crystal; theory; remark; result
the gas-phase reaction Zn(NHMe)2 → ZnH(NHMe) + HN=CH2; CCSD(T)//PBE0-D3(BJ); not checked against measurements; reaction enthalpy at 298 K 111.9 kJ/mol
reaction of Zn(C2H5)2 with CH3OH to form Zn(C2H5)(CH3O) and C2H6 in the gas phase; ωB97M-V//ωB97X-D3(BJ); -; "reaction enthalpy at 298 K -70.7 kJ/mol; Gibbs energy of reaction at 100 °C and 1 bar -69.3 kJ/mol; Gibbs energy of reaction at 200 °C and 1 bar -68.5 kJ/mol; Gibbs energy of reaction at 300 °C and 1 bar -67.6 kJ/mol; Gibbs energy of reaction at 400 °C and 1 bar -66.5 kJ/mol"